First-principles data

| Formula | Symmetry | Case | Method | E_vac − EF [eV] |
|---|---|---|---|---|
| Ti3Mo | Immm | (101) facet | r²SCAN | 3.65 |
| TiAl5 | P2/m | (11-2) facet | r²SCAN | 4.25 |
| LuMgZn2 | Fm-3m | (110) facet | r²SCAN | 3.99 |
| Ca2MgPd3 | R-3m | (02-21) facet | r²SCAN | 3.14 |